Computed values

[rev-vdW-DF2 + harmonic transition-state theory] inward diffusion of H at the Al/Sc-terminated Al3Sc(111) surface, 1.1 H atoms/nm², from its most stable site up to 2.15 Å deep to that 2.15 to 4.3 Å deep, no tunneling (remark: not checked against measurements): rate constant at 200 °C expressed as log₁₀(k/s⁻¹) = 9.0, rate constant at 300 °C expressed as log₁₀(k/s⁻¹) = 9.7, rate constant at 400 °C expressed as log₁₀(k/s⁻¹) = 10.2
[ωB97M-V//ωB97X-D3(BJ)] gaseous SnFCl2⁺, cation of: dichlorofluorotin: ground-state spin multiplicity (2S + 1) = 1